{"compound": "NiW₃B₃(113) surface", "space_group": "No. 63", "method": "learned potential, on a structure that it relaxed and DFT didn't", "adsorption energy of O by a learned potential, on a structure that it relaxed and DFT didn't [eV]": -1.077}
{"compound": "AlPt₃Fe₂(132) surface", "space_group": "No. 65", "system": "slab: large", "method": "learned potential, on a structure that it relaxed and DFT didn't", "adsorption energy of O by a learned potential, on a structure that it relaxed and DFT didn't [eV]": -0.575}
{"compound": "Ta₃HfC₄(100) surface", "space_group": "No. 221", "system": "slab: large", "method": "learned potential, on a structure that it relaxed and DFT didn't", "adsorption energy of O by a learned potential, on a structure that it relaxed and DFT didn't [eV]": 0.005}
{"compound": "CuMnBaAs₂(001) surface", "space_group": "No. 119", "system": "slab: large", "method": "learned potential, on a structure that it relaxed and DFT didn't", "adsorption energy of O by a learned potential, on a structure that it relaxed and DFT didn't [eV]": 0.222}
{"compound": "Pd₂Ta(001) surface", "space_group": "No. 71", "system": "slab: large", "method": "learned potential, on a structure that it relaxed and DFT didn't", "adsorption energy of O by a learned potential, on a structure that it relaxed and DFT didn't [eV]": -0.89}